First-principles data

- interfacial N in the Cu(111)/TaN(111) coincidence cell (rocksalt TaN terminated by Ta), 1 solute per 0.72 nm², 13:9 surface unit cell match, twist angle 13.9°, TaN strain -2.3% and -2.3%: RPBE (remark: the same calculation in r2SCAN missed its lab check; an idealized interface, with no sites tried inside the TaN; the partner has distorted; the conductor would break within itself first) Rice-Wang change in work of separation per solute atom, solute on the TaN fracture surface (negative if embrittling) -2.10 eV
- Al on the Co site at the coincidence interface between B20 CoSi(001) and N-terminated TiN(111), 1 solute per 1.15 nm², 6:15 surface unit cell match, twist angle 0°, TiN strain 1.5% and -2.4%: GGA-PBEsol (remark: the same calculation in r2SCAN missed its lab check; an idealized interface, with no sites tried inside the TiN; the interface was relaxed in a higher electronic state) Rice-Wang change in work of separation per solute atom, solute on the TiN fracture surface (negative if embrittling) -1.27 eV
- Ni at the coincidence interface of Rh(111) with TiN(001), one solute atom per 1.00 nm², matched at 16:11 surface cells, rotated by 4.3°, TiN strained by 2.4% and -0.8%: RPBE (remark: the same calculation in r2SCAN missed its lab check; an idealized interface, with no sites tried inside the TiN) effect of solute on work of separation, per solute atom, Rice-Wang (positive = cohesion-enhancing, negative = embrittling), Rh-side fracture surface carrying the solute 0.08 eV
- Co substituting for Rh at the Σ3 (112)[1-10] symmetric tilt grain boundary in CsCl-type RhAl, one solute atom per 0.87 nm²: r2SCAN meta-GGA (remark: not checked against measurements) change in Griffith work of interfacial separation per solute atom (Rice-Wang, negative if embrittling), solute at the energetically preferred site on either fracture surface 0.26 eV, solute-induced change in work of separation, with the solute at its most stable site on either fracture surface 0.05 J/m^2, surface segregation energy from a substitutional site in bulk RhAl, solute at its most stable site on either fracture surface (negative if bound) 0.09 eV
- fcc Al Σ3(112)[11̄0] symmetrical tilt grain boundary with Ni solute, solute concentration at the boundary of 1 atom/0.78 nm²: r2SCAN meta-GGA (remark: only its sign was checked against measurements; may depend on the cell's size) change in Griffith work of interfacial separation per solute atom (Rice-Wang, negative if embrittling), solute at the energetically preferred site on either fracture surface 0.63 eV, solute-induced change in work of separation, with the solute at its most stable site on either fracture surface 0.13 J/m^2
- Co substituting for Ir at the Σ3 (111)[1-10] symmetric tilt grain boundary in CsCl-type IrAl, one solute atom per 0.62 nm²: GGA-PBEsol (remark: not checked against measurements; the fracture surfaces are metastable) change in Griffith work of interfacial separation per solute atom (Rice-Wang, negative if embrittling), solute at the energetically preferred site on either fracture surface -0.25 eV
- interstitial B at the Σ5 (310)[001] symmetric tilt grain boundary in θ-CuAl2, solute concentration at the boundary of 1 atom/0.91 nm²: GGA-PBEsol (remark: not checked against measurements; on the faces it's nearly two separate defects; the fracture surfaces are metastable) change in Griffith work of interfacial separation per solute atom (Rice-Wang, negative if embrittling), solute at the energetically preferred site on either fracture surface -0.35 eV
- V at the coincidence-site-lattice interface Ru(0001)/β-Si₃N₄(0001), 1 solute per 1.58 nm², 25:3 surface unit cell match, twist angle 30°, Si₃N₄ strain 2.6% and 2.6%: r2SCAN meta-GGA (remark: this method missed its lab check; an idealized interface, with no sites tried inside the Si3N4; the fracture surfaces are metastable; includes a transfer of charge that parted faces wouldn't have) Rice-Wang change in work of separation per solute atom, solute on the Si₃N₄ fracture surface (negative if embrittling) 0.27 eV, ΔW_sep/A, solute on the Si₃N₄ fracture surface 0.03 J/m^2
- Pd at the Σ13 (431)[1̄11] symmetric tilt grain boundary in fcc Cu, solute concentration at the boundary of 1 atom/0.98 nm²: r2SCAN meta-GGA (remark: only its sign was checked against measurements) change in Griffith work of interfacial separation per solute atom (Rice-Wang, negative if embrittling), solute at the energetically preferred site on either fracture surface 0.20 eV, solute-induced change in work of separation, with the solute at its most stable site on either fracture surface 0.03 J/m^2
- nickel segregated at the Cu(111)∥N-terminated wz-AlN(0001̄) coincidence interface, 1 solute per 0.72 nm², 13:9 surface unit cell match, twist angle 13.9°, AlN strain -2.2% and -2.2%: r2SCAN meta-GGA (remark: this method missed its lab check; an idealized interface, with no sites tried inside the AlN; the cell's two interfaces act on each other across the thin layer; the conductor would break within itself first; the fracture surfaces are metastable) effect of solute on work of separation, per solute atom, Rice-Wang (positive = cohesion-enhancing, negative = embrittling), Cu-side fracture surface carrying the solute 0.04 eV, ΔW_sep (solute on the Cu fracture surface) 0.01 J/m^2
- Mg occupying an interfacial Si site in the coincidence-matched Si-terminated CoSi₂(111)/N-terminated WC-type TaN(0001) heterostructure, 1 solute per 0.86 nm², 7:12 surface unit cell match, twist angle 10.9°, TaN strain -2.2% and -2.2%: GGA-PBEsol (remark: the same calculation in r2SCAN missed its lab check; an idealized interface, with no sites tried inside the TaN; a lower structure may exist; the clean interface may be only metastable; the conductor would break within itself first; the fracture surfaces are metastable) Rice-Wang change in work of separation per solute atom, solute on the TaN fracture surface (negative if embrittling) -1.17 eV
- substitutional Cu at the Al site of the Σ5 (210)[001] symmetric tilt grain boundary in CsCl-type NiAl, solute concentration at the boundary of 1 atom/0.73 nm²: r2SCAN meta-GGA (remark: not checked against measurements; the host has moments that may be an artifact) change in Griffith work of interfacial separation per solute atom (Rice-Wang, negative if embrittling), solute at the energetically preferred site on either fracture surface -0.19 eV, solute-induced change in work of separation, with the solute at its most stable site on either fracture surface -0.04 J/m^2, surface segregation energy from a substitutional site in bulk NiAl, solute at its most stable site on either fracture surface (negative if bound) -0.32 eV
- Ru(0001)/double-layer graphene coincidence interface containing Cl, one solute in every 0.82 nm², 13:16 surface cells coincident, 13.9° twist, graphene lattice strained by -1% and -1%: RPBE+D4 (remark: the same calculation in r2SCAN missed its lab check; an idealized interface, with no sites tried inside the graphene; its dispersion energy is unsure; its electronic state is unsure) effect of solute on work of separation, per solute atom, Rice-Wang (positive = cohesion-enhancing, negative = embrittling), Ru-side fracture surface carrying the solute -3.13 eV
- Zr at the Ru(0001)/TiN(111) coincidence interface with N-terminated TiN, 1 solute per 1.01 nm², 16:13 surface unit cell match, twist angle 13.9°, TiN strain 0.3% and 0.3%: RPBE (remark: the same calculation in r2SCAN missed its lab check; an idealized interface, with no sites tried inside the TiN) effect of solute on work of separation, per solute atom, Rice-Wang (positive = cohesion-enhancing, negative = embrittling), Ru-side fracture surface carrying the solute 1.29 eV
- substitutional Cl (for Sc) at the Al₃Sc(111)/Si-terminated cubic SiC(111) (3C) coincidence interface, 1 solute per 1.16 nm², 4:13 surface unit cell match, twist angle 13.9°, SiC strain 4.1% and 4.1%: RPBE (remark: the same calculation in r2SCAN missed its lab check; an idealized interface, with no sites tried inside the SiC; the conductor would break within itself first; includes a transfer of charge that parted faces wouldn't have) Rice-Wang change in work of separation per solute atom, solute on the SiC fracture surface (negative if embrittling) -1.62 eV
- P at the coherent interface of Cu(111) with two sheets of h-BN, one solute atom per 0.66 nm², matched at 1:1 surface cells, rotated by 0°, BN strained by 0.7% and 0.7%: rev-vdW-DF2 (remark: the same calculation in r2SCAN missed its lab check; an idealized interface, with no sites tried inside the BN; includes a transfer of charge that parted faces wouldn't have) Rice-Wang change in work of separation per solute atom, solute on the BN fracture surface (negative if embrittling) 4.27 eV
- V at the Rh Σ11 (113) symmetric tilt GB with [11̄0] tilt axis (fcc), solute concentration at the boundary of 1 atom/0.84 nm²: GGA-PBEsol (remark: only its sign in r2SCAN was checked against measurements) change in Griffith work of interfacial separation per solute atom (Rice-Wang, negative if embrittling), solute at the energetically preferred site on either fracture surface -0.08 eV
- Si-terminated CoSi₂(111)/β-Si₃N₄(0001) coincidence interface with Ni on the Co site, 1 solute per 0.49 nm², 4:1 surface unit cell match, twist angle 0°, Si₃N₄ strain -1.2% and -1.2%: r2SCAN meta-GGA (remark: this method missed its lab check; an idealized interface, with no sites tried inside the Si3N4; depends on the coverage, as the cell is narrow; the fracture surfaces are metastable) Rice-Wang change in work of separation per solute atom, solute on the CoSi₂ fracture surface (negative if embrittling) -0.02 eV, ΔW_sep/A, solute on the CoSi₂ fracture surface -0.01 J/m^2
- C at the Σ5 (210)/[001] symmetric tilt GB in body-centred cubic W, solute concentration at the boundary of 1 atom/0.90 nm²: r2SCAN meta-GGA (remark: only its sign was checked against measurements) change in Griffith work of interfacial separation per solute atom (Rice-Wang, negative if embrittling), solute at the energetically preferred site on either fracture surface -0.53 eV, solute-induced change in work of separation, with the solute at its most stable site on either fracture surface -0.09 J/m^2
- Zn at the Σ3 (112)[1-10] symmetric tilt grain boundary in fcc Ir, one solute atom per 0.72 nm²: r2SCAN meta-GGA (remark: only its sign was checked against measurements) change in Griffith work of interfacial separation per solute atom (Rice-Wang, negative if embrittling), solute at the energetically preferred site on either fracture surface -1.06 eV, solute-induced change in work of separation, with the solute at its most stable site on either fracture surface -0.23 J/m^2
- sigma-9 (221)[11̄0] symmetric tilt grain boundary in bcc Mo containing Ni, solute concentration at the boundary of 1 atom/0.89 nm²: RPBE (remark: only its sign in r2SCAN was checked against measurements) change in Griffith work of interfacial separation per solute atom (Rice-Wang, negative if embrittling), solute at the energetically preferred site on either fracture surface 0.33 eV
- Ti at the coincidence interface of Mo(110) with two sheets of graphene, one solute atom per 1.12 nm², matched at 16:22 surface cells, rotated by 6.2°, graphene strained by -0.1% and -2.6%: r²SCAN+rVV10 (remark: the same calculation in r2SCAN missed its lab check; an idealized interface, with no sites tried inside the graphene) effect of solute on work of separation, per solute atom, Rice-Wang (positive = cohesion-enhancing, negative = embrittling), Mo-side fracture surface carrying the solute 0.42 eV, ΔW_sep (solute on the Mo fracture surface) 0.06 J/m^2
- phosphorus segregated at the Rh(111)∥Ti(0001) coincidence interface, interfacial solute density of one atom per 1.00 nm², 16:13 surface cells in coincidence at 13.9°, titanium layer strained by 1.6% and 1.6%: r2SCAN meta-GGA (remark: this method missed its lab check; an idealized interface, with no sites tried inside the Ti; the conductor would break within itself first) effect of solute on work of separation, per solute atom, Rice-Wang (positive = cohesion-enhancing, negative = embrittling), Ti-side fracture surface carrying the solute -0.84 eV, ΔW_sep (solute on the Ti fracture surface) -0.13 J/m^2
- Mg on the Ni site at the coincidence interface between NiAl(110) and O-terminated α-quartz SiO₂(0001), 1 solute per 1.74 nm², 15:8 surface unit cell match, twist angle 30°, SiO₂ strain 2.9% and 0.8%: r2SCAN meta-GGA (remark: this method missed its lab check; an idealized interface, with no sites tried inside the SiO2; the partner has distorted; the conductor would break within itself first; the fracture surfaces are metastable; the bare oxygen-rich face may have a lower form) Rice-Wang change in work of separation per solute atom, solute on the NiAl fracture surface (negative if embrittling) 0.03 eV, ΔW_sep/A, solute on the NiAl fracture surface 0.00 J/m^2